Calculated properties

Crystal, Space group, Case, Theory, Remark, Result
rutile GeO2, P4_2/mnm, "As-vacancy pair (As_Ge–V_Ge), charge -2, spin 1/2, about C1 symmetry, nucleus: Ge with 6 O at 1.74 to 1.97 Å, 1.91 Å from the atom with the most spin", r2SCAN on HSE06 geometries, -, e²qQ/h of ⁷³Ge 33.6 MHz; local spin population from Voronoi analysis -0.009 electrons
MgO, Fm-3m, "Ge on Mg's site, charge +1, spin 1/2, about Oh symmetry, nucleus: Ge with 6 O at 2.07 to 2.11 Å, part of the defect and with the most spin", PBEsol on HSE06 geometries, this charge is never the stable one, e²qQ/h of ⁷³Ge 0.00 MHz; local spin population from Voronoi analysis 0.323 electrons
GaN, -, "Ge-Li pair (Ge_Ga–Li_Ga), charge 0, spin 1/2, about Cs symmetry, nucleus: Ge with 4 N at 1.83 to 1.89 Å, part of the defect, 5.12 Å from the atom with the most spin", DD-PBE0 on HSE06 geometries, -, e²qQ/h of ⁷³Ge 21.7 MHz; local spin population from Voronoi analysis 0.001 electrons
cubic Y2O3, Ia-3, "Ge-O pair (Ge_Y–O_i), charge +2, spin 1/2, on the Y site with 6 O at a mean 2.28 Å, about C1 symmetry, nucleus: Ge with 5 O at 1.80 to 1.97 Å, part of the defect, 3.09 Å from the atom with the most spin", HSE, -, e²qQ/h of ⁷³Ge -31.2 MHz; quadrupolar asymmetry parameter ηQ 0.56; local spin population from Voronoi analysis -0.003 electrons; net p-electron spin within the atom's projector augmented-wave sphere -0.001 electrons; d-orbital spin population in the atom's PAW sphere -0.001 electrons